First-principles data

Formula, System, Theory, Remark, Ta 4f7/2 core-level binding energy relative to EF (calibrated against one experimental peak) [eV]
"bare cubic TaN(100), distorted", "surface Ta atom (bonded to 5 N, and to C of the adsorbate; 0.7 Å below the adsorbate-free surface's top heavy atom) beside reacted hexafluorobutadiene (split into C4F2 (on N and Ta) and 4 × F (on Ta)), coverage 0.65 per nm²", r²SCAN ΔSCF on r²SCAN+rVV10 geometries, "its lab check passed, but had no case like this; the thin slab distorts; the surface is metastable, as it has a lower form; the slab is probably too thin, so it may be 0.4 eV off; its calibration, in a metal, may not carry over; other products may be lower", 23.38